Computed values

compound; symmetry; method; calculated minimum direct energy gap [eV]; theoretical density [g/cm3]; energy above the convex hull of competing phases [meV atom⁻¹]
Al2TeS2; R3m; HSEsol; 2.90; 3.61; 120